Calculated properties

crystal; space group; theory; formation energy [eV per atom]
BaCo2Al9; P6/mmm; r²SCAN; -0.4
Sc2In2Zr2N3; P-3m1; r²SCAN; -1.4
Y3Th2Sn3; P63/mcm; r²SCAN; -0.7
TaW3C3; Pm-3m; r²SCAN; -0.1